First-principles data

With SevenNet-0 (machine-learned potential), we obtain for ordered InP0.2As0.8 [Imm2, orthorhombic] a formation energy of -0.22 eV/atom.

When SnO2 (cassiterite, P42/mnm) is measured, the formation enthalpy is -581 kJ/mol (298 K). With MS2, we obtain for SnO2 [P63/mmc] a formation energy of -1.33 eV/atom.

Calculations on Ag1 S4 Y1 Zr1 [Imma, orthorhombic] with WC (remark: doubtful: it includes the strain energy of another functional's geometry) yield a formation energy of -1.48 eV/atom.

Calculations on Ge1 Nb1 Sc1 [P4/nmm, tetragonal] with AM05 yield a formation energy of -0.69 eV/atom.

With DFT-r2SCAN, we obtain for Al2 Co1 Pd4 Pt2 [Cm, monoclinic] (remark: doubtful: the run may have ended in a false, metastable or unconverged electronic or spin state) a formation energy of -0.58 eV/atom.

Calculations on Hf2ZrNi4Si4 [Immm] with vdW-DF-cx (remark: doubtful: it includes the strain energy of another functional's geometry) yield a formation energy of -0.92 eV/atom.

With DFT-HSE06, we obtain for Ba1 Pt2 Zn4 [P42/mnm, tetragonal] (remark: doubtful: it includes the strain energy of another functional's geometry) a formation energy of -0.61 eV/atom.

With DFT-r2SCAN, we obtain for Pb4Zr3TiO12 [Cm] a formation energy of -2.67 eV/atom.

With DFT-HSE06, we obtain for Au1 In1 Se3 Sn1 [Cmcm, orthorhombic] a formation energy of -0.41 eV/atom.

With PET-OMat-S (machine-learned potential), we obtain for Ge1 Te2 Y3 [Immm, orthorhombic] a formation energy of -1.30 eV/atom.

Measurements on C6 Cr23 (Fm-3m) find a formation enthalpy of -328.44 kJ/mol (298 K). With DFT (LDA), we obtain for C6 Cr23 [Fm-3m, cubic] (remark: doubtful: it includes the strain energy of another functional's geometry) a formation energy of -0.13 eV/atom.

Calculations on Ag1 Ca1 La1 Te3 [P21/m, monoclinic] with WC (remark: doubtful: it includes the strain energy of another functional's geometry) yield a formation energy of -1.23 eV/atom.

Calculations on ordered CdSnP0.5As1.5 [C2, monoclinic] with SevenNet-0 (machine-learned potential) yield a formation energy of -0.14 eV/atom.

With OFR2, we obtain for VMo2C2 [R-3m] (remark: doubtful: it includes the strain energy of another functional's geometry) a formation energy of -0.31 eV/atom.

Calculations on ordered Pt3Si0.75Ge0.25 [P-42m, tetragonal] with DFT-HSE06 yield a formation energy of -0.58 eV/atom.

Calculations on Mn2 S8 Ti1 V1 [P-1, triclinic] with vdW-DF-cx (remark: doubtful: it includes the strain energy of another functional's geometry) yield a formation energy of -1.04 eV/atom.

Calculations on W2IrPt [P4/mmm] with r2SCAN+rVV10+SOC yield a formation energy of -0.23 eV/atom.

With r2SCAN+SOC, we obtain for Hf1 Rh1 Sc1 Zn1 [P4mm, tetragonal] a formation energy of -0.65 eV/atom.

Calculations on Co2Ge3Si [Aem2] with DFT-r2SCAN yield a formation energy of -0.09 eV/atom.

Calculations on ordered Hf0.75Zr0.25SeH2 [R3m, rhombohedral] with DFT-r2SCAN yield a formation energy of -0.88 eV/atom.

Calculations on an atomically thin sheet of Al1 Ga1 Se3 [Cmc21, orthorhombic] (layer count 1) with rVV10 yield a formation energy of -0.61 eV/atom.

With DFT (LDA), we obtain for an atomically thin sheet of ordered ReS0.5Se1.5 [P-1, triclinic] (layer count 1) (remark: doubtful: it includes the strain energy of another functional's geometry) a formation energy of -0.47 eV/atom.

Calculations on Ag1 Se2 Y1 [P-421m, tetragonal] with DFT-r2SCAN yield a formation energy of -1.45 eV/atom.

With RPA@r2SCAN, we obtain for ordered Ir2Mg0.5Zn0.5Al [I4/mmm, tetragonal] (remark: doubtful: it includes the strain energy of another functional's geometry) a formation energy of -0.65 eV/atom.

With BEEF-vdW, we obtain for Mg2 Pb1 Sn1 Te4 [P2/m, monoclinic] a formation energy of -0.56 eV/atom.

Calculations on NbCoSi [P4/nmm] with DFT-PBEsol yield a formation energy of -0.75 eV/atom.

With vdW-DF2, we obtain for an atomically thin sheet of Br6 Li2 Pd1 [P-31m, trigonal] (layer count 1) a formation energy of -1.09 eV/atom.

With DFT-r2SCAN, we obtain for ZrTi2N4 [Cmcm] a formation energy of -1.73 eV/atom.

With rev-vdW-DF2, we obtain for a sheet of NbTe2 [P63/mmc] (1 layer) (remark: doubtful: it includes the strain energy of another functional's geometry) a formation energy of -0.32 eV/atom.

Calculations on Si10 Ta2 W3 [C2/m, monoclinic] with DFT-r2SCAN yield a formation energy of -0.33 eV/atom.

Calculations on F2 O6 P2 Sn1 [P-3, trigonal] with DFT (LDA) (remark: doubtful: it includes the strain energy of another functional's geometry) yield a formation energy of -2.49 eV/atom.

Calculations on Cu1 In1 S1 Se1 [P1, triclinic] with PET-OMat-S+D3(BJ) (machine-learned potential) yield a formation energy of -0.43 eV/atom.